Calculated properties

compound  symmetry  case  functional  remark  result  observed
Au₂CrO₂  P3̄m1  -1% biaxial strain in the (0001) plane  DFT-PBEsol  -  spin polarization P close to the Fermi level 84.14 %; largest atomic spin magnetic moment 2.248 Bohr magnetons; total energy per atom referenced to zero strain 2.471 meV per atom; average in-plane normal stress (+ tensile, − compressive) -3.027 GPa  -
Ti₃Rh₂Ag  P4/mmm  -  DFT-PBEsol  -  spin polarization P close to the Fermi level 2.24 %; polycrystalline shear modulus in the Voigt-Reuss-Hill approximation 43.98 GPa; VRH-averaged elastic modulus E 121.1 GPa; stiffness matrix element C11 228.4 GPa; stiffness matrix element C12 109.9 GPa; stiffness matrix element C13 153.0 GPa  -
Pb₂Fe₂OS₂F₂  I4/mmm  at 6 GPa  DFT-PBEsol  doubtful: two programs disagree under PBEsol  spin polarization P close to the Fermi level -2.33 %; largest atomic spin magnetic moment 2.431 Bohr magnetons  -
BaIr  R3̄m  -  DFT-PBEsol  doubtful  spin polarization P close to the Fermi level 3.75 %  -
trilayer nickelate La-438  -  -  DFT-PBEsol  doubtful: two programs disagree under PBEsol  spin polarization P close to the Fermi level -25.91 %  -
K₂HfRuO₆  Fm3̄m  -  DFT-r2SCAN  -  spin polarization P close to the Fermi level 90.07 %; largest atomic spin magnetic moment 1.355 Bohr magnetons  -
Zr₄VCr₃Ge₄  C2/m  -  DFT-r2SCAN  doubtful  spin polarization P close to the Fermi level -0.07 %  -
CmPd₂  Fd3̄m  -  DFT-PBEsol  not the ground state; doubtful  spin polarization P close to the Fermi level 1.66 %  -
cobalt digermanide  P6̄2m  -  DFT-PBEsol  doubtful  spin polarization P close to the Fermi level -26.45 %  -
ordered ReS₀.₅Se₀.₅Te  P3m1  -  HSE06+D3(BJ)  doubtful  spin polarization P close to the Fermi level 64.62 %  -
SrErIr₄  F4̄3m  -  DFT-HSE06  doubtful: the run may have ended in a false, metastable or unconverged electronic or spin state  spin polarization P close to the Fermi level 34.99 %  -
manganese diselenide  P6₃/mmc  -  DFT (LDA)  not the ground state  spin polarization P close to the Fermi level -43.54 %; largest atomic spin magnetic moment 2.507 Bohr magnetons  MnSe2 (pyrite, Pa-3): ordered moment = 5 μB (for Mn)
V₃Mo₃Au₂  R32  -  DFT-r2SCAN  -  spin polarization P close to the Fermi level -5.27 %; largest atomic spin magnetic moment 1.018 Bohr magnetons  -
CeAu₂Al  Fm3̄m  on the lattice of CeAu2In  DFT-PBEsol  -  spin polarization P close to the Fermi level 51.47 %; largest atomic spin magnetic moment 0.418 Bohr magnetons  -
Ni₂Ta₄S₇O₅  Amm2  -  optB88-vdW  doubtful  spin polarization P close to the Fermi level -15.37 %  -
VFeSb  P63/mmc  -  optB86b-vdW  doubtful  spin polarization P close to the Fermi level 10.66 %; largest atomic spin magnetic moment 0.263 Bohr magnetons  -
Nb₂Rh₂BiSb  P4̄m2  -  DFT-r2SCAN  -  spin polarization P close to the Fermi level 65.85 %; highest phonon frequency at q = 0 for the cell used in the calculation 221.7 1/cm; ΔE_mix vs. F4̄3m NbRhSb and F4̄3m NbRhBi -7.660 meV per atom  -
Y₂Mn₂CoCuGe₄  C222  -  DFT-PBEsol  doubtful  spin polarization P close to the Fermi level -14.72 %  -
NdRh₂Pt₃  Cmmm  -  PBEsol+U  -  spin polarization P close to the Fermi level 2.01 %; largest atomic spin magnetic moment 3.018 Bohr magnetons  -
Tl₂VF₆  Fm3̄m  +1.6% uniaxial strain along [111], other dimensions held  optB88-vdW  -  spin polarization P close to the Fermi level 100 %; largest atomic spin magnetic moment 0.953 Bohr magnetons  -
Ru2NiPtO8  Immm  on the lattice of Ru2PdPtO8  DFT-PBEsol  -  spin polarization P close to the Fermi level 14.76 %  -
Ti₂Cu₃Ga  P4/mmm  -  DFT-HSE06  -  spin polarization P close to the Fermi level 21.21 %; largest atomic spin magnetic moment 0.733 Bohr magnetons  -
Mn4Ni4BiSb3  P-43m  -  DFT-HSE06  doubtful  spin polarization P close to the Fermi level 34.89 %  -
TiNb₂Au₉  P3̄m1  -  DFT-r2SCAN  -  spin polarization P close to the Fermi level 25.34 %  -
Zr₃V₃C₅N  P4/mmm  -  DFT-PBEsol  doubtful  spin polarization P close to the Fermi level 5.66 %  -
HfNi5  F-43m  -  DFT-HSE06  -  spin polarization P close to the Fermi level 26.28 %; largest atomic spin magnetic moment 0.975 Bohr magnetons  -
Sc₅FeSe₆  P3̄1m  on the lattice of Sc5FeTe6  DFT-r2SCAN  -  spin polarization P close to the Fermi level -20.68 %; largest atomic spin magnetic moment 3.143 Bohr magnetons  -
Ca₂HfVN₄  P2/m  on the lattice of Ca2HfTaN4  r2SCAN+rVV10  -  spin polarization P close to the Fermi level 91.95 %; largest atomic spin magnetic moment 0.928 Bohr magnetons  -
MnIrCo₄  F4̄3m  -  DFT-r2SCAN  doubtful: two programs disagree under PBEsol  spin polarization P close to the Fermi level -63.89 %  -
Ca₂MoCuN₂  Pmmm  -  DFT-PBEsol  doubtful: it relaxed to a cell whose proportions differ from the given one's by over 8%  spin polarization P close to the Fermi level -35.81 %; polycrystalline shear modulus in the Voigt-Reuss-Hill approximation 55.01 GPa; VRH-averaged elastic modulus E 139.5 GPa; direction-averaged ωp 4.128 eV; ρ0λ averaged over transport directions 12.90 10⁻¹⁶ Ω m²; isotropic Poisson ratio (VRH) 0.268  -
CoPdCu₂N  P4/mmm  -  DFT-PBEsol  -  spin polarization P close to the Fermi level -60.02 %; largest atomic spin magnetic moment 1.192 Bohr magnetons  -
CoIn₄  Ccce  on the lattice of CoSn4  DFT-PBEsol  doubtful  spin polarization P close to the Fermi level -3.42 %; largest atomic spin magnetic moment 0.084 Bohr magnetons  -